Computed values

ωB97X-D3(BJ) gives the product complex for the gas-phase ligand-exchange reaction InH(CH$_{3}$)$_{2}$ + BH$_{3}$ → InH$_{2}$(CH$_{3}$) + BH$_{2}$CH$_{3}$ (singlet) an indium–carbon distance for the bond that the reaction cleaves of 3.54 Å, a Mayer bond order for the indium–carbon bond that undergoes cleavage in the reaction of 0.00, a boron–hydrogen distance for the bond that the reaction cleaves of 1.30 Å, a Mayer bond order for the boron–hydrogen bond that undergoes cleavage in the reaction of 0.61, an In-H bond distance (bond that forms during the reaction) of 1.96 Å and an indium-hydrogen bond order from Mayer analysis for the bond that the reaction forms of 0.34. ωB97X-D3(BJ) predicts that the reactant complex (RC) for the ligand-exchange reaction InH$_{2}$(CH$_{3}$) + AlH$_{3}$ → InH$_{3}$ + AlH$_{2}$(CH$_{3}$) in the gas phase (singlet) has an indium–carbon distance for the bond that the reaction cleaves of 2.13 Å, a Mayer bond order for the indium–carbon bond that undergoes cleavage in the reaction of 1.06, an aluminum–hydrogen distance for the bond that the reaction cleaves of 1.73 Å, a Mayer bond order for the aluminum–hydrogen bond that undergoes cleavage in the reaction of 0.58, an In-H bond distance (bond that forms during the reaction) of 1.95 Å and an indium-hydrogen bond order from Mayer analysis for the bond that the reaction forms of 0.36. ωB97X-D3(BJ) predicts that the reactant complex of the gas-phase ligand exchange Rh(CH2CHCH2)(CO)2 + In(CH3)3 → Rh(CH3)(CO)2 + In(CH2CHCH2)(CH3)2 (singlet) has an In-C bond distance (bond that forms during the reaction) of 3.47 Å and an indium-carbon bond order from Mayer analysis for the bond that the reaction forms of 0.00.